First-principles data

PBE+D3 run on InGa2AlO6 (No. 146) (remark: doubtful) finished: directional harmonic mean hole mass ⟨1/mh*⟩⁻¹ = 1.615 m0
PW91 run on Ca2ScNbO6 (No. 123) (remark: doubtful) finished: directional harmonic mean hole mass ⟨1/mh*⟩⁻¹ = 1.408 m0
rev-vdW-DF2 run on β-silicon(IV) bromide, +1% biaxial strain parallel to (100) finished: directional harmonic mean hole mass ⟨1/mh*⟩⁻¹ = 2.304 m0, E_strain = -0.006 meV atom⁻¹, average of the two in-plane principal stresses (tension taken as positive) = 0.161 GPa
PBE+D3 run on ZnCdSi2O6 (No. 8), +0.75% biaxial strain parallel to (010) (remark: doubtful) finished: directional harmonic mean hole mass ⟨1/mh*⟩⁻¹ = 0.872 m0
mBJ run on Sr2BiTaO6 (No. 25), in the Ba2BiTaO6 lattice (remark: doubtful) finished: directional harmonic mean hole mass ⟨1/mh*⟩⁻¹ = 1.191 m0
PBEsol run on Ba2TiPbO6 (No. 225) (remark: doubtful) finished: directional harmonic mean hole mass ⟨1/mh*⟩⁻¹ = 1.167 m0
LDA run on boron monophosphide (No. 187), +1% biaxial strain parallel to (0001) (remark: doubtful: the k-points may have missed a band edge, or a crossing of bands) finished: directional harmonic mean hole mass ⟨1/mh*⟩⁻¹ = 0.333 m0
PBEsol+D3(BJ) run on CdHgS2 (No. 115) (remark: doubtful: the gap is so narrow that the bands may be inverted) finished: directional harmonic mean hole mass ⟨1/mh*⟩⁻¹ = 0.107 m0
PBEsol run on In2Al2As2SbP (No. 1), P1 ordering, 67% unlike pairs (remark: doubtful) finished: directional harmonic mean hole mass ⟨1/mh*⟩⁻¹ = 0.112 m0
PBEsol run on MgCd2HgTe4 (No. 8), +2.4% strain along the [001] axis, no transverse cell relaxation finished: directional harmonic mean hole mass ⟨1/mh*⟩⁻¹ = 0.159 m0, E_strain = 3.387 meV atom⁻¹, uniaxial tensile stress (negative in compression) = 1.428 GPa
r²SCAN run on Ba2PbHfO6 (No. 123) (remark: doubtful) finished: directional harmonic mean hole mass ⟨1/mh*⟩⁻¹ = 1.481 m0
PBE run on cubic double perovskite barium yttrium niobate, +1.5% strain along the [111] axis, no transverse cell relaxation (remark: doubtful) finished: directional harmonic mean hole mass ⟨1/mh*⟩⁻¹ = 1.482 m0
rSCAN run on CdZnIn4O8 (No. 216) (remark: doubtful) finished: directional harmonic mean hole mass ⟨1/mh*⟩⁻¹ = 3.581 m0
PBEsol run on 33R-carborundum, +0.8% axial strain in the [0001] direction finished: directional harmonic mean hole mass ⟨1/mh*⟩⁻¹ = 0.716 m0, E_strain = 1.083 meV atom⁻¹, uniaxial tensile stress (negative in compression) = 4.211 GPa [lab value: unstrained SiC (4H, P63mc): hole mass 1 m_e (300 K)]
GFN1-xTB (tight binding) run on SnSi7C8 (No. 156) finished: directional harmonic mean hole mass ⟨1/mh*⟩⁻¹ = 1.731 m0
optB88-vdW run on Sc2AlN3 (Immm), +1% biaxial strain in the (001) plane finished: directional harmonic mean hole mass ⟨1/mh*⟩⁻¹ = 0.417 m0